First-principles data

compound & symmetry & case & method & remark & result \\
\hline
a-InGaZnO (In:Ga:Zn = 2:1:1) & - & O atom (bonded to 2 In and 2 Zn; 3.48 Å from the defect) at interstitial H (charge -1; as H on metal; nearest metals Zn at 1.7 Å, In at 1.9 Å, In at 2.6 Å, Zn at 2.7 Å and In at 3.0 Å) & DFT-r2SCAN & such values missed their lab check; a learned potential made the glass; usually not the lowest form at this charge & ¹⁷O quadrupolar coupling constant C_Q -2.07 MHz; quadrupole asymmetry parameter η 0.47 \\
gas-phase reaction ZrMe4 + H2O → ZrMe3(OH) + CH4 & - & - & ωB97M-V//PBE0-D3(BJ) & not checked against measurements; the reactants first form a complex; the barrier from the reactants' complex may be much higher & one-step activation enthalpy at 298 K relative to the separated reactants -13.8 kJ/mol; Gibbs free energy of activation at 298 K and 1 bar (one step, relative to separated reactants) 29 kJ/mol; Gibbs free energy of activation at 500 K and 1 bar (one step, relative to separated reactants) 57 kJ/mol; Gibbs free energy of activation at 700 K and 1 bar (one step, relative to separated reactants) 85 kJ/mol \\
gas-phase reaction ZnMe(OSiH3) → Zn(OSiH3) + Me & - & - & a collision-limit estimate on r²SCAN-D4//PBE0-D3(BJ) & not checked against measurements & log10 of the upper-bound first-order rate constant (s⁻¹) in the high-pressure limit at 200 °C -15.7; log10 of the upper-bound first-order rate constant (s⁻¹) in the high-pressure limit at 300 °C -9.9; log10 of the upper-bound first-order rate constant (s⁻¹) in the high-pressure limit at 400 °C -5.8 \\
α-quartz silica & P3$_2$21, No. 154 & Pb$_\text{Si}$ center, charge +1, spin 1/2, about C1 symmetry, nucleus: Si with 4 O at 1.58 to 1.70 Å, 1.7 Å from the atom with the most spin & DFT-HSE06 & HSE06, which gave the structure, may spread the hole too far; the isotropic part lacks core polarization & eigenvalue of A(²⁹Si) closest to zero 30.1 MHz; intermediate-magnitude principal value of the ²⁹Si hyperfine tensor 31.3 MHz; ²⁹Si A-tensor eigenvalue of greatest magnitude 32.8 MHz \\
(2×1)-reconstructed Si(100) with OH/H-capped dimers (one of each per dimer), every OH on the same side of the row & - & etch step (*Si)2(*SiH)Si(OH) + HF(g) → (*Si)2(*SiH)SiF + H2O(g) (HF replacing OH), 1.18 nm² cell & transition-state theory on ωB97M-V//r²SCAN+rVV10 with a CCSD(T) cluster correction & r2SCAN+rVV10 missed its lab check on barriers & log10 of the rate per empty site in s⁻¹ for gas-phase reactant at 1 Torr crossing the barrier at 25 °C -4.9; log10 of the rate per empty site in s⁻¹ for gas-phase reactant at 1 Torr crossing the barrier at 250 °C -2.0; log10 of the rate per empty site in s⁻¹ for gas-phase reactant at 1 Torr crossing the barrier at 600 °C -0.4; log10 of the first-order rate constant in s⁻¹ for reaction of the adsorbed reactant at 25 °C -4.9; log10 of the first-order rate constant in s⁻¹ for reaction of the adsorbed reactant at 250 °C 2.4; log10 of the first-order rate constant in s⁻¹ for reaction of the adsorbed reactant at 600 °C 6.2 \\
4H-SiC & P63mc & vanadium (V, which isn't a vacancy) on Si's site next to interstitial H, 4H polytype, charge +2, C3v symmetry, local vibrational mode: the only one found about its light atoms, mainly a stretch of C-H & DFT-r2SCAN & further local modes may be missing; the neighbours' giving way would lower it by roughly 1% & 1D anharmonic fundamental frequency along this mode 3052 cm-1; first-overtone band position including anharmonicity 6035 cm-1; ν$_{anh}$(0→1) with D replacing H 2239 cm-1; ν(H)/ν(D) (anharmonic) 1.363; (ν$_{anh}$ − ν$_{harm}$)/ν$_{harm}$ -2.6 % \\
Ru & P63/mmc & under a constant hydrostatic tension of 2 GPa, in tension along [0001], other stresses relaxed, stress and strain counted from the hydrostatic state & DFT-r2SCAN & past the first instability in r2SCAN & volumetric strain at a tensile strain of 7.5% 4.6 %; volumetric strain at a tensile strain of 10% 6.3 %; volumetric strain at a tensile strain of 12.5% 8.1 %; volumetric strain at a tensile strain of 15% 9.6 %; volumetric strain at a tensile strain of 17.5% 11.1 %; volumetric strain at a tensile strain of 20% 12.4 % \\
F-terminated Si$_{0.5}$Ge$_{0.5}$(100)-(2×1) surface with one F per dimer atom & - & etch step (*Ge)(*GeF)(*Si)SiF → the surface without it + SiF2(g) (SiF2 leaving, with its neighbour's F), at a site where one Si atom starts bonded to F at 1.59, Si at 2.36, Ge at 2.39, Ge at 2.47 Å, 1.22 nm² cell & rev-vdW-DF2//r²SCAN+rVV10 & r2SCAN+rVV10 missed its lab check on barriers; for the first to leave a perfect terrace; one random arrangement of the alloy; other bonds change too; the products lie above the transition state; the saddle covers only part of the step; the saddle may be that of another motion & overall activation energy with desorption included, taken as the largest climb from any state to a later one 2.57 eV \\
AlN (aluminum nitride) & P6$_3$mc, No. 186 & I$_2$ stacking fault on (0001), under 2% compressive biaxial strain in the plane, repeated every 50 Å & TASK on r²SCAN geometries & not checked against measurements & calculated band gap of the perfect crystal 6.275 eV \\
CH$_3$NCH$_2$* → CH$_3$NCH* + H* on the Si-terminated CoSi$_2$(111) surface & - & - & rev-vdW-DF2 & - & C-H separation at the saddle point for the dissociating bond 1.49 Å; modulus of the imaginary harmonic frequency of the transition structure on a rigid slab 871 cm-1; net charge on the adsorbate at the saddle point (Bader partitioning) -1.10 e; ΔE$_{ZPE}$‡ for the forward reaction -0.16 eV \\
wurtzite GaN alloyed with Sc at 33.3% of cation sites, with Sc filling contiguous (0001) planes in turn & - & stress-free, Ga32Sc16N48 cell, uniform polarization reversal through the layered hexagonal structure & r²SCAN+rVV10 & this method missed its lab check; real films switch at far lower fields & forward intrinsic coercive field (maximum-slope estimate from the switching path) 27.6 MV/cm; intrinsic coercive field from the maximum slope of the switching path, backward 25.8 MV/cm \\
acetic acid adsorbed on amorphous Al2O3 with 7.2 OH per nm² & - & coverage 0.90 per nm², intact & RPA@PBEsol//r²SCAN+rVV10 & not checked against measurements; one small patch, and a learned potential made the glass; the surface is metastable, as it has a lower form & adsorption energy (negative if bound) -1.13 eV \\
amorphous MoO3 with 4.1 OH per nm² (a model of molybdenum's native oxide) versus amorphous SiO2 with 4.1 OH per nm² & - & initial uptake of RuO4 with no inhibitor, precursor at 10 Pa & transition-state theory on rev-vdW-DF2//r²SCAN+rVV10 (no better than guessing on published processes) & this method missed its lab check on sticking probabilities; first steps on ideal surfaces, not a film's selectivity; one patch of a glass that a learned potential made; the limits are for a further step that takes 1 s or no time; the slab has a lower form; this approach missed its lab check on selectivity; uptake on oxidised Mo is rough & lower limit of log10 of the uptake rate on oxidized Mo over that on SiO$_2$ at 150 °C -10.6; lower limit of log10 of the uptake rate on oxidized Mo over that on SiO$_2$ at 250 °C -10.8; lower limit of log10 of the uptake rate on oxidized Mo over that on SiO$_2$ at 350 °C -10.9; upper estimate of the log10 relative uptake rate, surface-oxidized Mo versus SiO$_2$, at 150 °C 14.8; upper estimate of the log10 relative uptake rate, surface-oxidized Mo versus SiO$_2$, at 250 °C 14.6; upper estimate of the log10 relative uptake rate, surface-oxidized Mo versus SiO$_2$, at 350 °C 14.5 \\
amorphous TiO2 with 4.1 OH per nm² & - & reaction O-H* + Ti(NMe2)4 → O-Ti(NMe2)3* + HNMe2 (Ti(NMe2)4 = tetrakis(dimethylamido)titanium) at a full inhibitor layer of butanethiol (bound by BuSH + OH* → C4H9S* + H2O; 2.7 per nm²), less one molecule per cell,, 1.46 nm² cell & r²SCAN+rVV10 & not checked against measurements; one patch of a glass that a learned potential made & transition-state energy referenced to the reactants at infinite separation -1.12 eV; surface reaction barrier starting from the adsorbed state 0.46 eV; energy of the adsorbed products relative to the separated reactants -2.15 eV; overall energy change of reaction from isolated reactants to isolated products -1.55 eV \\
Ni(dmap) adsorbed on Ni/Si-terminated NiSi(010) (axes b < a < c) & - & dmap: 1-dimethylamino-2-propoxide & RPBE//rev-vdW-DF2 & the same calculation in rev-vdW-DF2 missed its lab check & E$_f$ [Ni(s)/CH$_4$(g)/H$_2$O(g)/NH$_3$(g)/H$_2$(g) references] 4.08 eV \\
aqueous cleavage of the Ti-N bond of Ti(NH2)3-NHTi(NH2)3 (a cluster model of a nitrogen-rich nitride of Ti) by H3PO4 & - & 3 further explicit waters, etchant at 1 mol/L, a path on which the metal first binds the new group & ωB97M-V/SMD//B3LYP-D4 & this method missed its lab check; rough, as its top isn't a saddle; the metal has fewer neighbors than in many solids, so may react far more easily than its film; the metal may hold too few waters; ωB97M-V's barriers on metals are below measured ones; forms with a further bridge, which can be much lower, were left out & ΔG‡(25 °C, largest rise from reactants or any earlier minimum) 53.1 kJ/mol; log10 of the reaction rate per bond in 1/s from the Eyring equation at 25 °C with 1 M etchant 3.5 \\
Σ21 (4-21)[11-2] symmetric tilt grain boundary in bcc Mo & - & - & DFT-r2SCAN & this method missed its lab check & grain boundary energy (γ$_{gb}$) 2.183 J/m^2; area-normalised excess volume 0.27 Å \\
amorphous InZnO_x (In/Zn = 1/3) & - & Zn atom (bonded to 4 O; 3.93 Å from the defect) (the higher in shift of 2 such) at an O vacancy holding one H (charge +1; as H on metal; the missing O was bonded to 1 In and 3 Zn; nearest metals Zn at 1.9 Å, Zn at 1.9 Å, Zn at 2.5 Å, In at 2.7 Å and In at 3.3 Å) & DFT-r2SCAN & not checked against measurements; a learned potential made the glass; the structure isn't a minimum in HSE06; without the cell's charged background, about 0.2 eV higher per unit of positive charge; with the core hole its sign may differ & Zn 1s binding energy shift in the initial-state approximation, relative to the Zn mean in the pristine film 0.22 eV; change in the atom's initial-state Zn 1s binding energy on introducing the defect 0.05 eV \\
Si$_2$H$_6$* → 2 SiH$_3$* on the Ru/Si-terminated (110) surface of CsCl-type RuSi & - & - & rev-vdW-DF2 & this method missed its lab check; an adsorbate has partly split; it probably has a faster way to split & intrinsic activation energy of the surface step, from the adsorbed reactant 0.94 eV \\
Rh (rhodium) & Fm$\bar{3}$m, No. 225 & vacancy-trapped helium, He next to 12 Rh & DFT-r2SCAN & not checked against measurements & interstitial He–vacancy binding energy without zero-point correction (positive = attractive) 3.58 eV; E$_b$ of interstitial He to the vacancy (with ZPE, E$_b$ > 0 for attraction) 3.59 eV \\
the gas-phase dissociation TiF4(NMe3)⁻ → TiF4⁻ + NMe3 & - & - & ωB97M-V//ωB97X-D3(BJ) & not checked against measurements & 0 K dissociation energy 0.49 eV \\
gaseous Pd(PMe3) & - & name: (trimethylphosphine)palladium & ωB97X-D3(BJ) & - & interatomic distance d(Pd-P) 2.172 Å \\
homogeneous gas reaction in which HfF$_4$ and Si$_2$H$_6$ swap ligands to yield HfHF$_3$ and SiH$_3$SiH$_2$F & - & - & ωB97X-D3(BJ) & - & ΔS$_r$(T = 298 K, P = 1 bar) 27.1 J/(mol K); change in zero-point energy on reaction -0.9 kJ/mol \\
polar orthorhombic (Pca21) Hf$_{0.5}$Zr$_{0.5}$O$_2$ with Mg on 3.12% of the cation sites and compensating vacancies on 1.56% of the O sites & - & (111) film at -2% biaxial strain, one quasi-random Zr16Hf15MgO63 cell, single domain, axis 1 the long one and 3 along the polarization as counted from fluorite & DFT-PBEsol & not checked against measurements & d33,f (clamped film, out-of-plane) -3.19 pm/V \\
an isolated pair of neutral Mg and Ge atoms & - & lowest electronic state found, relative to the separate atoms & scalar-relativistic MP2 & not checked against measurements & potential energy of interaction with the atoms 0.5 Å apart 768.2 eV; potential energy of interaction with the atoms 0.6 Å apart 453.9 eV; potential energy of interaction with the atoms 0.7 Å apart 270.1 eV; potential energy of interaction with the atoms 0.8 Å apart 160.5 eV; potential energy of interaction with the atoms 0.9 Å apart 98.43 eV; potential energy of interaction with the atoms 1 Å apart 62.94 eV \\
Os (osmium) & P6$_3$/mmc, No. 194 & I$_1$ stacking fault on (0001), under 2% compressive biaxial strain in the plane & RPBE on r²SCAN geometries & not checked against measurements & planar fault energy 339 mJ/m² \\
a Si dangling bond (backed by two N and one O) near the interface of Si2N2O on Si(001) & - & 3.4 Å into the amorphous Si2N2O from interface 2 & DFT-HSE06 & one site in one model; this method missed its lab check & 29Si isotropic hyperfine interaction at the main spin-bearing atom, charge state 0 -1077.4 MHz \\
H_i in a-In-Ga-O (In:Ga = 3:1) & - & 180-atom sample no. 1 & HSE06 (relaxed in HSE06) & a learned potential made the glass; the activation energy is too high, to judge by measurements & percolation barrier for migration, referenced to the deepest site, charge +1 1.33 eV \\
Cl-for-S substitution in a freestanding 1T-phase PtS$_2$ monolayer & - & - & rev-vdW-DF2 & not checked against measurements & E$_f$ (q = 0) relative to Cl$_2$ gas and α-S 0.51 eV \\
ZnEt2 adsorbed on bare monoclinic HfO2(001) & - & coverage 0.95 per nm², intact & RPBE-D3//r²SCAN+rVV10 & not checked against measurements; the surface is metastable, as it has a lower form & adsorption energy (negative if bound) -0.93 eV \\
ferroelectric Pca2_1 HfO$_2$(001) film sandwiched between Ir(111) electrodes under short-circuit conditions & - & 8 cation planes thick, fcc Ir strained to fit the film, abrupt single-domain model, polarization counted from cubic fluorite, planes counted from the interface that the polarization points away from & r²SCAN+rVV10 & not checked against measurements; the electrode is strained by up to 6.4% & layer-averaged cation Bader charge (cation layer 1) 2.60 e; layer-averaged cation Bader charge (cation layer 2) 2.66 e; layer-averaged cation Bader charge (cation layer 3) 2.66 e; layer-averaged cation Bader charge (cation layer 4) 2.66 e; layer-averaged cation Bader charge (cation layer 5) 2.66 e; layer-averaged cation Bader charge (cation layer 6) 2.66 e \\
free pair of neutral rhodium and cesium atoms & - & lowest electronic state found, spin-unrestricted & scalar-relativistic Hartree-Fock & unlike r2SCAN's & net unpaired electron count at an internuclear distance of 0.5 Å 2; net unpaired electron count at an internuclear distance of 0.6 Å 4; net unpaired electron count at an internuclear distance of 0.7 Å 2; net unpaired electron count at an internuclear distance of 0.9 Å 2; net unpaired electron count at an internuclear distance of 2.2 Å 2 \\